Simulation summary

* Sc5Al3 in I4/mmm: r²SCAN D(E_F) 0.51 per eV per atom
* Am3SbO3 in C2/m: r²SCAN D(E_F) 0.65 per eV per atom
* Sr4Pd2Ag in Cm: r²SCAN D(E_F) 0.38 per eV per atom
* Ag6ZnIn in P4/mmm: r²SCAN D(E_F) 0.27 per eV per atom